With HSE06, we obtain for a vacant nitrogen site complexed with silicon at the boron position (VN–SiB) in h-boron nitride [No. 194] (at the measured lattice, charge -1, spin 1/2, about C2 symmetry, nucleus: B with 3 N at 1.42 to 1.44 Å, 2.68 Å from the atom with the most spin, mean of 2 alike) (remark: in a test radical the isotropic part was over 25% off the all-electron value) a principal ¹¹B hyperfine coupling constant of smallest magnitude of -0.21 MHz, an intermediate-magnitude principal value of the ¹¹B hyperfine tensor of 1.25 MHz, a principal ¹¹B hyperfine coupling constant with the largest absolute value of 3.61 MHz and a core spin-polarisation contribution to the ¹¹B Fermi contact term of -1.73 MHz.